When L21 Mn2TiGe (110) (film thickness 4.1 Å) is calculated with DFT-PBEsol (remark: doubtful), the surface energy γ is 2.1 J/m².
When a neutral selenium-on-tin antisite defect (site 2 of 2) in Sn3TaSe8 (space group P-3m1, trigonal) (36-atom supercell) is calculated with r²SCAN+D3(BJ), the density of states within about 0.4 eV of the Fermi energy is 0.215 states/eV per atom.
We ran DFT-PBEsol on a neutral Al-on-Cu antisite in AgCuAl4 (space group P3m1) (24-atom cell) and found that its density of states within about 0.4 eV of the Fermi energy is 0.304 states/eV per atom.
When a palladium dopant on a nickel site (site 1 of 3) in FeNi3 (space group P4/nmm, tetragonal) (doped with 16.7% palladium) is calculated with AM05, the density of states within about 0.4 eV of the Fermi energy is 1.350 states/eV per atom, the spin polarization near EF is -49.37 %, the total spin magnetic moment of the cell is 8.478 Bohr magnetons and the largest atomic spin magnetic moment is 2.522 Bohr magnetons.